Relaxed structures from a DFT study of the etch step CHF3(g) → CHF2 (on 3 W) + F (on 3 W) (CHF3 breaking its C-F bond) on bare WC(0001), ending in W

They can include metastable forms and reference structures, such as a clean host or a free molecule. Learned potentials proposed many of the starting structures, and made any amorphous part.

A slab (C37F3HW48), relaxed in r2SCAN+rVV10 with the first 36 atoms held:
89
Lattice="10.0706 0 0 -5.0353 8.7213 0 0 0 25" pbc="T T F"
W 0 0 6
W 5.035 0 6
W 2.518 1.454 6
W 7.553 1.454 6
W 0 2.907 6
W 5.035 2.907 6
W -2.518 4.361 6
W 2.518 4.361 6
W 0 5.814 6
W 5.035 5.814 6
W -2.518 7.268 6
W 2.518 7.268 6
C 1.679 0 7.416
C 6.714 0 7.416
C -0.839 1.454 7.416
C 4.196 1.454 7.416
C 1.679 2.907 7.416
C 6.714 2.907 7.416
C -0.839 4.361 7.416
C 4.196 4.361 7.416
C -3.357 5.814 7.416
C 1.679 5.814 7.416
C -0.839 7.268 7.416
C 4.196 7.268 7.416
W 0 0 8.833
W 5.035 0 8.833
W 2.518 1.454 8.833
W 7.553 1.454 8.833
W 0 2.907 8.833
W 5.035 2.907 8.833
W -2.518 4.361 8.833
W 2.518 4.361 8.833
W 0 5.814 8.833
W 5.035 5.814 8.833
W -2.518 7.268 8.833
W 2.518 7.268 8.833
C 1.678 0 10.253
C 6.714 0 10.253
C -0.839 1.454 10.253
C 4.196 1.454 10.253
C 1.678 2.907 10.253
C 6.714 2.908 10.253
C -0.839 4.36 10.253
C 4.196 4.361 10.253
C -3.356 5.814 10.253
C 1.679 5.814 10.253
C -0.84 7.268 10.252
C 4.196 7.268 10.253
W 0 0.001 11.669
W 5.035 0 11.669
W 2.517 1.454 11.67
W 7.553 1.454 11.669
W 0 2.907 11.67
W 5.036 2.908 11.669
W -2.518 4.36 11.67
W 2.518 4.36 11.669
W 0 5.814 11.669
W 5.036 5.814 11.67
W -2.518 7.268 11.67
W 2.518 7.268 11.669
C 1.678 0.001 13.104
C 6.713 0 13.103
C -0.839 1.454 13.105
C 4.197 1.454 13.104
C 1.676 2.907 13.106
C 6.714 2.908 13.105
C -0.84 4.358 13.106
C 4.196 4.36 13.103
C -3.356 5.813 13.107
C 1.68 5.814 13.102
C -0.841 7.269 13.102
C 4.196 7.268 13.104
W 5.035 0 14.459
W 10.069 -0.001 14.458
W 7.551 1.449 14.456
W 2.519 1.452 14.46
W 0.001 2.908 14.467
W 5.036 2.905 14.458
W -2.519 4.362 14.467
W 2.52 4.361 14.459
W 0.002 5.817 14.451
W 5.033 5.816 14.46
W -2.518 7.269 14.459
W 2.517 7.267 14.459
F -0.346 3.022 17.541
F -2.233 4.108 17.543
H -0.449 5.024 17.649
C -0.965 4.127 17.995
F -0.999 4.066 19.324

A slab (C37F3HW48), relaxed in r2SCAN+rVV10 with the first 36 atoms held:
89
Lattice="10.0706 0 0 -5.0353 8.7213 0 0 0 25" pbc="T T F"
W 0 0 6
W 5.035 0 6
W 2.518 1.454 6
W 7.553 1.454 6
W 0 2.907 6
W 5.035 2.907 6
W -2.518 4.361 6
W 2.518 4.361 6
W 0 5.814 6
W 5.035 5.814 6
W -2.518 7.268 6
W 2.518 7.268 6
C 1.679 0 7.416
C 6.714 0 7.416
C -0.839 1.454 7.416
C 4.196 1.454 7.416
C 1.679 2.907 7.416
C 6.714 2.907 7.416
C -0.839 4.361 7.416
C 4.196 4.361 7.416
C -3.357 5.814 7.416
C 1.679 5.814 7.416
C -0.839 7.268 7.416
C 4.196 7.268 7.416
W 0 0 8.833
W 5.035 0 8.833
W 2.518 1.454 8.833
W 7.553 1.454 8.833
W 0 2.907 8.833
W 5.035 2.907 8.833
W -2.518 4.361 8.833
W 2.518 4.361 8.833
W 0 5.814 8.833
W 5.035 5.814 8.833
W -2.518 7.268 8.833
W 2.518 7.268 8.833
C 1.679 -0.001 10.253
C 6.713 0 10.252
C -0.839 1.454 10.252
C 4.196 1.453 10.253
C 1.679 2.907 10.253
C 6.714 2.907 10.252
C -0.839 4.361 10.252
C 4.196 4.361 10.252
C -3.356 5.815 10.253
C 1.678 5.814 10.253
C -0.84 7.268 10.253
C 4.196 7.268 10.252
W 0.001 -0.001 11.669
W 5.034 0 11.67
W 2.518 1.453 11.67
W 7.553 1.454 11.669
W 0 2.908 11.669
W 5.035 2.907 11.669
W -2.517 4.362 11.67
W 2.518 4.36 11.669
W -0.001 5.815 11.67
W 5.036 5.815 11.67
W -2.517 7.268 11.673
W 2.518 7.268 11.669
C 6.713 0 13.103
C -0.84 1.456 13.101
C 4.196 1.453 13.103
C 1.679 2.907 13.104
C 6.713 2.907 13.103
C -0.839 4.362 13.103
C 4.196 4.359 13.103
C -3.354 5.819 13.109
C 1.679 5.814 13.103
C -0.843 7.268 13.108
C 4.196 7.266 13.102
C -3.353 8.717 13.108
W 5.04 0 14.456
W 10.067 0.003 14.452
W 2.516 1.458 14.46
W 7.553 1.453 14.46
W 0 2.907 14.459
W 5.035 2.906 14.458
W 2.518 4.361 14.46
W 7.552 4.356 14.458
W 0.004 5.814 14.457
W 5.033 5.811 14.457
W -2.518 7.267 14.483
W 2.519 7.268 14.459
F -2.443 7.272 17.152
H -4.181 8.219 17.521
F 2.493 0.597 17.895
C -3.168 8.141 17.918
F -3.158 7.671 19.16
